- HfZrNi2Au2Si4 in P-4m2, 1 + 1 superlattice: vdW-DF (remark: doubtful: it includes the strain energy of another functional's geometry) formation energy from the elements -0.27 eV atom⁻¹
- tetragonal CuPN2 in I-42d, tetragonal: r²SCAN cell volume per atom 9.5 A^3/atom